DFT results

PBEsol predicts that rammelsbergite (NiAs2) (Pnnm) (+3.6% uniaxial strain along [010]) has a lattice constant a of 4.663 Å, a lattice constant b of 5.961 Å, a lattice constant c of 3.517 Å, a density of 7.086 g/cm³, a mean distance to the nearest neighbour of 2.375 Å and a shortest distance from Ni to its first shell of neighbours of 2.375 Å. Experiment gives NiAs2 (oP6, Pnnm) a = 4.79 Å (on the paper's own axes). Experiment gives unstrained NiAs2 (marcasite, Pnnm) a density of 7.09 g/cm³ (from X-ray cell). PBE gives monoclinic Li₆Hf₂O₇ (C2/c, #15) ((001) biaxial strain, ε = +1.5%) an electron effective mass of 0.83 m_e.